DFT results

Task: estimate the optPBE-vdW result for hexagonal Y3PtIn3Sn2(10-10) surface (P-62m) (film thickness 19.5 Å).
Answer: density of states within about 0.2 eV of the Fermi level 0.442 states/eV per atom

Task: estimate the DFT-HSE06 result for rhombohedral Au3In3Sb(11-20) surface (R-3) (film thickness 8.3 Å).
Answer: work function 4.2 eV

Task: estimate the r²SCAN+D3(BJ)-ATM result for lutetium substituting for tin (LuSn) in cubic Ta3Sn (Pm-3n) (site fraction 1/8).
Answer: density of states within about 0.4 eV of the Fermi level 0.870 states/eV per atom

Task: estimate the DFT-r2SCAN result for hexagonal Y2RhGa3 (P6_3/mmc).
Answer: lattice constant a 5.488 Å, lattice constant c 8.589 Å, density 7.263 g/cm³, mean distance to the nearest neighbour 2.789 Å and shortest distance between two atoms 2.656 Å

Q: What does DFT-PBEsol give for monoclinic Sr2NiPdSe4 (C2/m)?
A: The volume is 24 Å³ per atom.

Task: estimate the DFT-PBEsol result for neutral iridium on the yttrium site (IrY) in hexagonal Y3Ir2In4 (P-6) (supercell of 27 atoms).
Answer: density of states within about 0.4 eV of the Fermi level 0.536 states/eV per atom

Q: What does DFT-PBEsol give for a neutral oxygen interstitial (O_{i}) in orthorhombic Ba4Ni (Fdd2) (30-atom supercell, Ni-rich conditions)?
A: The formation energy is -3.9 eV.

Experiment gives bulk TiSi (Pnma) a band gap of 0 eV (metallic, no gap).
Q: What does DFT-PBEsol give for orthorhombic TiSi(0 1 0) surface (Cmmm) (film thickness 8.3 Å)?
A: The calculated band gap is 0.0 eV.

Task: estimate the DFT-PBEsol result for antimony substituting for selenium (SbSe) (next to 1 As and 1 Se) in orthorhombic As2Se5 (Fdd2) (site fraction 1/20).
Answer: substitution energy 0.9 eV

Q: What does DFT-HSE06 give for the (110) surface of Pb2Sn2SSe3 (P4mm) (6.0 Å film)?
A: The electron affinity is 2.9 eV.

Q: What does mBEEF give for hexagonal Hf3N (P6_322)?
A: The density of states within about 0.4 eV of the Fermi level is 0.500 states/eV per atom.

Q: What does DFT-PBEsol give for a (101) thin film of Rh5Al (~11 Å slab cut parallel to {331} of the cubic parent structure, with Co occupying the outermost Rh sites)?
A: The work function is 4.5 eV.

Q: What does BEEF-vdW give for the neutral zirconium vacancy (VZr) (14-fold site) in orthorhombic Zr3ZnN (Cmcm) (supercell of 30 atoms)?
A: The density of states within about 0.4 eV of the Fermi level is 0.724 states/eV per atom.

Q: What does DFT-r2SCAN give for neutral scandium on the iridium site (ScIr) in cubic ScTiIrNi (F-43m) (supercell of 32 atoms)?
A: The density of states within about 0.4 eV of the Fermi level is 0.904 states/eV per atom.

Q: What does BEEF-vdW give for a (001) film of HfNb2Ge (about 8 Å thick (on the ordered crystal's own axes), with Ta for the outermost Nb)?
A: The work function is 4.5 eV.

Q: What does DFT-HSE06 give for a neutral Ca vacancy (site 2 of 2) in SrCa2YPd (P4/mmm) (30-atom cell, from the pure elements) (remark: doubtful: it includes the strain energy of another functional's geometry)?
A: The formation energy is 1.2 eV.

Task: estimate the r²SCAN+D3(BJ) result for monoclinic BiO2(0 0 1) surface (C2/c) (film thickness 6.6 Å).
Answer: surface energy 1.1 J/m²

Q: What does HSE06+D3 give for a 2D slab of orthorhombic AuHS (Aem2) (thickness of 3 layers)?
A: The electron affinity is 2.4 eV.

Task: estimate the r²SCAN-L result for nitrogen substituting for oxygen (NO) (6-fold site) in tetragonal Rb2LaNb2O7Cl (P4/mmm) (dopant: N, 7.14%) (remark: doubtful: differences from other cells or methods may come from unequal k-meshes, smearings or other settings).
Answer: largest spin moment on one atom 0.570 μB

Task: estimate the PET-OMAD-S (machine-learned potential) result for tantalum substituting for tungsten (TaW) in monoclinic W2OF8 (C2/m) (site fraction 1/6) (remark: doubtful: it includes the strain energy of another functional's geometry).
Answer: substitution energy -3.6 eV

Task: estimate the DFT-r2SCAN result for magnesium substituting for sodium (MgNa) in monoclinic NaSeAsS (Cc) (site fraction 1/8) (remark: doubtful).
Answer: calculated widest gap near the Fermi level 0.401 eV

Q: What does PBEsol+D3(BJ) give for the neutral arsenic vacancy (VAs) (3-fold site) in monoclinic As2Se3 (C2/m) (30-atom supercell, As-rich conditions) (remark: doubtful: it includes the strain energy of another functional's geometry)?
A: The formation energy is 2.5 eV.

Q: What does vdW-DF2 give for the (0 0 1) face of lisiguangite (CuPtBiS3) (film thickness 18.7 Å) (remark: doubtful: it includes the strain energy of another functional's geometry)?
A: The surface energy is 0.3 J/m².

Q: What does DFT-HSE06 give for fluorite-type MgF2 (Fm-3m)?
A: The hole mass (harmonic mean over directions) is 1.887 m_e.

Q: What does DFT-HSE06 give for tetragonal V8N(1 0 0) surface (P4_2/mnm) (film thickness 12.9 Å) (remark: doubtful: it includes the strain energy of another functional's geometry)?
A: The surface energy is 3.0 J/m².

Q: What does PBEsol+DMFT give for monoclinic Ti3Co3Pt2Al2 (C2/m)?
A: The largest lasting moment of a d shell in the paramagnet is 0.919 μB, the largest instantaneous moment of a d shell is 1.597 μB and the mass enhancement of the quasiparticles is 1.954.

Task: estimate the DFT-HSE06 result for sodium substituting for tantalum (Na_{Ta}) in C15 TaV2 (site fraction 1/8) (remark: doubtful).
Answer: density of states within about 0.4 eV of the Fermi level 0.660 states/eV per atom

Task: estimate the DFT-r2SCAN result for monoclinic Ga2AlAs3(1 0 0) surface (C2) (film thickness 12.0 Å).
Answer: ionization energy 5.3 eV

Task: estimate the vdW-DF-C09 result for rhombohedral SrMgPd2(11-20) surface (R-3m) (film thickness 6.8 Å).
Answer: calculated band gap 0.0 eV

Q: What does DFT-r2SCAN give for orthorhombic Ti5Sb(0 1 0) surface (Cmmm) (film thickness 19.5 Å)?
A: The mean distance to the nearest neighbour is 2.834 Å, the distance between the film's outermost nuclei is 17.38 Å and the shortest distance between two atoms is 2.819 Å.

Q: What does DFT-r2SCAN give for tetragonal TaCo4Al3(1 0 0) surface (I4/mmm) (film thickness 4.1 Å)?
A: The density of states within about 0.2 eV of the Fermi level is 0.520 states/eV per atom, the spin polarisation near the Fermi level is -36.33 % and the largest spin moment on one atom is 1.164 μB.

Q: What does SevenNet-l3i5 (machine-learned potential) give for tetragonal Ta2Nb2Ru (I4/mmm)?
A: The shear modulus (Hill average) is 30.28 GPa, the Young's modulus (Hill average) is 86.92 GPa, the elastic constant C11 is 272.9 GPa, the elastic constant C12 is 213.3 GPa, the elastic constant C13 is 197.3 GPa and the elastic constant C33 is 262.8 GPa.